First-principles data

La5Zn5Ga2 in #12; r²SCAN; ρλ product along the least favorable axis 33.8 ×10⁻¹⁶ Ω m²
TiNbInC in P-6m2; r²SCAN; ρλ product along the least favorable axis 36.7 ×10⁻¹⁶ Ω m²
Y2ScS3 in P-3m1; r²SCAN; ρλ product along the least favorable axis 11.0 ×10⁻¹⁶ Ω m²
Hf4SnC2P in #187; r²SCAN; ρλ product along the least favorable axis 64.9 ×10⁻¹⁶ Ω m²
La2Rh4AgSb3 in #115; r²SCAN; ρλ product along the least favorable axis 47.7 ×10⁻¹⁶ Ω m²
Sc3Co7B2 in #166; r²SCAN; ρλ product along the least favorable axis 35.0 ×10⁻¹⁶ Ω m²
Bi5Sb3 in #8; r2SCAN+rVV10; ρλ product along the least favorable axis 356 ×10⁻¹⁶ Ω m²
FePt3O8 in P63mc; r²SCAN; ρλ product along the least favorable axis 209 ×10⁻¹⁶ Ω m²; degree of spin polarization of the current 100 %
SrAg6Si2 in P4/mmm; r²SCAN; ρλ product along the least favorable axis 17.0 ×10⁻¹⁶ Ω m²
CaPd2P in #62; r²SCAN; ρλ product along the least favorable axis 52.6 ×10⁻¹⁶ Ω m²
Cu2AgZn in #63; r²SCAN; ρλ product along the least favorable axis 10.8 ×10⁻¹⁶ Ω m²
Ba2Cu2Zn3 in #12; r²SCAN; ρλ product along the least favorable axis 22.5 ×10⁻¹⁶ Ω m²